{"compound": "gas-phase silylation reaction WCl5 + Si2H6 → W(SiH3)Cl4 + SiH3Cl", "method": "transition-state theory with Eckart tunneling on PW6B95-D3(BJ)//ωB97X-D3(BJ)", "remark": "not checked against measurements; strong spin-orbit coupling is left out", "log₁₀ of the rate coefficient in cm³ molecule⁻¹ s⁻¹ at 100 °C in the high-pressure limit": -28.4, "log₁₀ of the rate coefficient in cm³ molecule⁻¹ s⁻¹ at 200 °C in the high-pressure limit": -25.5, "log₁₀ of the rate coefficient in cm³ molecule⁻¹ s⁻¹ at 300 °C in the high-pressure limit": -23.5, "log₁₀ of the rate coefficient in cm³ molecule⁻¹ s⁻¹ at 400 °C in the high-pressure limit": -22.2}
{"compound": "gas-phase reaction Si(OCH3)3(CH2CH2CH3) + cyclo[OSiH2OSiH2] → Si(OCH3)2(CH2CH2CH3)(OSiH2OSiH2OCH3)", "system": "second reactant: a molecular model of a siloxane ring of two Si; surface modeled: silica", "method": "transition-state theory with Eckart tunneling on PW6B95-D3(BJ)//ωB97X-D3(BJ)", "remark": "not checked against measurements; overstated, as the saddle lies below the reactants", "log₁₀ of the rate coefficient in cm³ molecule⁻¹ s⁻¹ at 100 °C in the high-pressure limit": -15.6, "log₁₀ of the rate coefficient in cm³ molecule⁻¹ s⁻¹ at 200 °C in the high-pressure limit": -15.7, "log₁₀ of the rate coefficient in cm³ molecule⁻¹ s⁻¹ at 300 °C in the high-pressure limit": -15.8, "log₁₀ of the rate coefficient in cm³ molecule⁻¹ s⁻¹ at 400 °C in the high-pressure limit": -15.8}
{"compound": "addition reaction MoOCl4 + HCl → Mo(OH)Cl5 in the gas phase", "method": "transition-state theory with Eckart tunneling on ωB97M-V//ωB97X-D3(BJ)", "remark": "not checked against measurements; may be far slower at low pressure", "log₁₀ of the rate coefficient in cm³ molecule⁻¹ s⁻¹ at 100 °C in the high-pressure limit": -30.2, "log₁₀ of the rate coefficient in cm³ molecule⁻¹ s⁻¹ at 200 °C in the high-pressure limit": -26.6, "log₁₀ of the rate coefficient in cm³ molecule⁻¹ s⁻¹ at 300 °C in the high-pressure limit": -24.3, "log₁₀ of the rate coefficient in cm³ molecule⁻¹ s⁻¹ at 400 °C in the high-pressure limit": -22.6}
{"compound": "the gas-phase ligand exchange MoF6 + TiCl4 → MoClF5 + TiCl3F", "method": "transition-state theory with Eckart tunneling on PW6B95-D3(BJ)//ωB97X-D3(BJ) (ωB97X-V for some structures)", "remark": "not checked against measurements", "log₁₀ of the rate coefficient in cm³ molecule⁻¹ s⁻¹ at 100 °C in the high-pressure limit": -20.3, "log₁₀ of the rate coefficient in cm³ molecule⁻¹ s⁻¹ at 200 °C in the high-pressure limit": -19.1, "log₁₀ of the rate coefficient in cm³ molecule⁻¹ s⁻¹ at 300 °C in the high-pressure limit": -18.3, "log₁₀ of the rate coefficient in cm³ molecule⁻¹ s⁻¹ at 400 °C in the high-pressure limit": -17.7}
{"compound": "the gas-phase ligand exchange TiF4 + Al(C2H5)3 → Ti(C2H5)F3 + Al(C2H5)2F", "method": "transition-state theory with Eckart tunneling on PBE0-D3(BJ)//ωB97X-D3(BJ)", "remark": "not checked against measurements; overstated, as the saddle lies below the reactants", "log₁₀ of the rate coefficient in cm³ molecule⁻¹ s⁻¹ at 100 °C in the high-pressure limit": -9.6, "log₁₀ of the rate coefficient in cm³ molecule⁻¹ s⁻¹ at 200 °C in the high-pressure limit": -10.2, "log₁₀ of the rate coefficient in cm³ molecule⁻¹ s⁻¹ at 300 °C in the high-pressure limit": -11.0, "log₁₀ of the rate coefficient in cm³ molecule⁻¹ s⁻¹ at 400 °C in the high-pressure limit": -11.5}
{"compound": "AlF3 + SiH2I2 → AlF2I + SiH2FI (gas-phase ligand exchange)", "method": "transition-state theory with Eckart tunneling on PBE0-D3(BJ)//ωB97X-D3(BJ)", "remark": "not checked against measurements; overstated, as the saddle lies below the reactants", "log₁₀ of the rate coefficient in cm³ molecule⁻¹ s⁻¹ at 100 °C in the high-pressure limit": -13.5, "log₁₀ of the rate coefficient in cm³ molecule⁻¹ s⁻¹ at 200 °C in the high-pressure limit": -13.7, "log₁₀ of the rate coefficient in cm³ molecule⁻¹ s⁻¹ at 300 °C in the high-pressure limit": -13.8, "log₁₀ of the rate coefficient in cm³ molecule⁻¹ s⁻¹ at 400 °C in the high-pressure limit": -13.8}
{"compound": "gas-phase abstraction Pt(acac)2 + H → Pt(CH3C(O)CHC(CH2)O)(acac) + H2", "system": "acac: acetylacetonate", "method": "transition-state theory with Eckart tunneling on r2SCAN-D4//ωB97X-D3(BJ)", "remark": "not checked against measurements", "log₁₀ of the rate coefficient in cm³ molecule⁻¹ s⁻¹ at 100 °C in the high-pressure limit": -10.3, "log₁₀ of the rate coefficient in cm³ molecule⁻¹ s⁻¹ at 200 °C in the high-pressure limit": -10.2, "log₁₀ of the rate coefficient in cm³ molecule⁻¹ s⁻¹ at 300 °C in the high-pressure limit": -10.2, "log₁₀ of the rate coefficient in cm³ molecule⁻¹ s⁻¹ at 400 °C in the high-pressure limit": -10.1}
{"compound": "gas-phase reaction HCl + Si(NH2)(OSiH3)3 → NH3 + SiCl(OSiH3)3", "system": "second reactant: a molecular model of an amino group on oxide; surface modeled: silicon oxynitride", "method": "transition-state theory with Eckart tunneling on CCSD(T)//ωB97X-D3(BJ)", "remark": "not checked against measurements; overstated, as the saddle lies below the reactants", "log₁₀ of the rate coefficient in cm³ molecule⁻¹ s⁻¹ at 100 °C in the high-pressure limit": -17.2, "log₁₀ of the rate coefficient in cm³ molecule⁻¹ s⁻¹ at 200 °C in the high-pressure limit": -16.7, "log₁₀ of the rate coefficient in cm³ molecule⁻¹ s⁻¹ at 300 °C in the high-pressure limit": -16.3, "log₁₀ of the rate coefficient in cm³ molecule⁻¹ s⁻¹ at 400 °C in the high-pressure limit": -16.0}
{"compound": "abstraction BBr3(g) + SiCl3(g) → BBr2(g) + SiBrCl3(g)", "method": "transition-state theory with Eckart tunneling on r2SCAN-D4//ωB97X-D3(BJ)", "log₁₀ of the rate coefficient in cm³ molecule⁻¹ s⁻¹ at 100 °C in the high-pressure limit": -20.7, "log₁₀ of the rate coefficient in cm³ molecule⁻¹ s⁻¹ at 200 °C in the high-pressure limit": -19.6, "log₁₀ of the rate coefficient in cm³ molecule⁻¹ s⁻¹ at 300 °C in the high-pressure limit": -18.8, "log₁₀ of the rate coefficient in cm³ molecule⁻¹ s⁻¹ at 400 °C in the high-pressure limit": -18.2}
{"compound": "gas-phase protolysis Ru(C2H5)Cp(CO)2 + HCOOH → Ru(C2H5)(HCOO)(CO)2 + CpH", "method": "transition-state theory with Eckart tunneling on r2SCAN-D4//ωB97X-D3(BJ) (ωB97X-V for some structures)", "remark": "the same calculation in ωB97M-V missed its lab check on rates", "log₁₀ of the rate coefficient in cm³ molecule⁻¹ s⁻¹ at 100 °C in the high-pressure limit": -28.4, "log₁₀ of the rate coefficient in cm³ molecule⁻¹ s⁻¹ at 200 °C in the high-pressure limit": -25.6, "log₁₀ of the rate coefficient in cm³ molecule⁻¹ s⁻¹ at 300 °C in the high-pressure limit": -23.8, "log₁₀ of the rate coefficient in cm³ molecule⁻¹ s⁻¹ at 400 °C in the high-pressure limit": -22.4}
{"compound": "the gas-phase reaction Hf(CH3)2Cp2 + SiH3OH → Hf(OSiH3)(CH3)Cp2 + CH4", "system": "second reactant: a molecular model of a lone silanol, in its smallest model; surface modeled: silica", "method": "transition-state theory with Eckart tunneling on PBE0-D3(BJ)//ωB97X-D3(BJ)", "remark": "not checked against measurements", "log₁₀ of the rate coefficient in cm³ molecule⁻¹ s⁻¹ at 100 °C in the high-pressure limit": -18.1, "log₁₀ of the rate coefficient in cm³ molecule⁻¹ s⁻¹ at 200 °C in the high-pressure limit": -17.7, "log₁₀ of the rate coefficient in cm³ molecule⁻¹ s⁻¹ at 300 °C in the high-pressure limit": -17.4, "log₁₀ of the rate coefficient in cm³ molecule⁻¹ s⁻¹ at 400 °C in the high-pressure limit": -17.2}
{"compound": "gas-phase reaction Si(CH3)3(NHSi(CH3)3) + Si(OH)(OSiH3)3 → Si(CH3)3(OSi(OSiH3)3) + Si(CH3)3(NH2)", "system": "second reactant: a molecular model of a lone silanol; surface modeled: silica", "method": "transition-state theory with Eckart tunneling on PBE0-D3(BJ)//ωB97X-D3(BJ)", "remark": "not checked against measurements", "log₁₀ of the rate coefficient in cm³ molecule⁻¹ s⁻¹ at 100 °C in the high-pressure limit": -25.8, "log₁₀ of the rate coefficient in cm³ molecule⁻¹ s⁻¹ at 200 °C in the high-pressure limit": -24.3, "log₁₀ of the rate coefficient in cm³ molecule⁻¹ s⁻¹ at 300 °C in the high-pressure limit": -23.3, "log₁₀ of the rate coefficient in cm³ molecule⁻¹ s⁻¹ at 400 °C in the high-pressure limit": -22.6}
{"compound": "gas-phase silylation Cu(P(CH3)3)Cp + SiH4 → Cu(P(CH3)3)(SiH3) + CpH", "method": "transition-state theory with Eckart tunneling on r2SCAN-D4//ωB97X-D3(BJ)", "remark": "not checked against measurements", "log₁₀ of the rate coefficient in cm³ molecule⁻¹ s⁻¹ at 100 °C in the high-pressure limit": -26.2, "log₁₀ of the rate coefficient in cm³ molecule⁻¹ s⁻¹ at 200 °C in the high-pressure limit": -23.5, "log₁₀ of the rate coefficient in cm³ molecule⁻¹ s⁻¹ at 300 °C in the high-pressure limit": -21.7, "log₁₀ of the rate coefficient in cm³ molecule⁻¹ s⁻¹ at 400 °C in the high-pressure limit": -20.3}
{"compound": "gas-phase silylation Ir(MeCp)(chd) + SiH4 → Ir(SiH3)(chd) + MeCpH", "system": "MeCpH: 1-methylcyclopentadiene, chd: 1,3-cyclohexadiene", "method": "transition-state theory with Eckart tunneling on ωB97M-V//ωB97X-D3(BJ)", "remark": "not checked against measurements; in ωB97M-V at 300 °C it's limited by the products' separation, so only an upper bound; part of the path wasn't followed, so the barrier may be higher", "log₁₀ of the rate coefficient in cm³ molecule⁻¹ s⁻¹ at 100 °C in the high-pressure limit": -36.4, "log₁₀ of the rate coefficient in cm³ molecule⁻¹ s⁻¹ at 200 °C in the high-pressure limit": -30.0, "log₁₀ of the rate coefficient in cm³ molecule⁻¹ s⁻¹ at 300 °C in the high-pressure limit": -25.9, "log₁₀ of the rate coefficient in cm³ molecule⁻¹ s⁻¹ at 400 °C in the high-pressure limit": -23.0}
{"compound": "vapor-phase conversion of IrCl(CO)2 into IrHCl2(CO)2 via HCl oxidative addition", "method": "transition-state theory with Eckart tunneling on PBE0-D3(BJ)//ωB97X-D3(BJ)", "remark": "the same calculation in ωB97M-V missed its lab check on rates; overstated, as the saddle lies below the reactants; may be far slower at low pressure", "log₁₀ of the rate coefficient in cm³ molecule⁻¹ s⁻¹ at 100 °C in the high-pressure limit": -9.8, "log₁₀ of the rate coefficient in cm³ molecule⁻¹ s⁻¹ at 200 °C in the high-pressure limit": -10.4, "log₁₀ of the rate coefficient in cm³ molecule⁻¹ s⁻¹ at 300 °C in the high-pressure limit": -10.9, "log₁₀ of the rate coefficient in cm³ molecule⁻¹ s⁻¹ at 400 °C in the high-pressure limit": -11.2}
{"compound": "the gas-phase protolysis MoOF4 + HI → MoOF3I + HF", "method": "transition-state theory with Eckart tunneling on CCSD(T)//ωB97X-D3(BJ)", "remark": "the same calculation in ωB97M-V missed its lab check on rates; part of the path wasn't followed, so the barrier may be higher; its basis overbinds saddles with such heavy atoms, so the barrier is probably too low", "log₁₀ of the rate coefficient in cm³ molecule⁻¹ s⁻¹ at 100 °C in the high-pressure limit": -20.7, "log₁₀ of the rate coefficient in cm³ molecule⁻¹ s⁻¹ at 200 °C in the high-pressure limit": -19.1, "log₁₀ of the rate coefficient in cm³ molecule⁻¹ s⁻¹ at 300 °C in the high-pressure limit": -18.0, "log₁₀ of the rate coefficient in cm³ molecule⁻¹ s⁻¹ at 400 °C in the high-pressure limit": -17.2}